crystal & theory & remark & thermochemical threshold energy at 0 K [eV] \\
\hline
the gas-phase dissociative ionization e⁻ + InH2(NEt2) → InH2⁺ + NEt2 + 2 e⁻ & PBE0-D3(BJ)//ωB97X-D3(BJ) & not checked against measurements & 9.22 \\
gas-phase ion-pair formation e⁻ + Rh(EtCp)2 → Rh(EtCp)⁺ + EtCp⁻ + e⁻ & r2SCAN-D4//ωB97X-D3(BJ) & not checked against measurements & 8.47 \\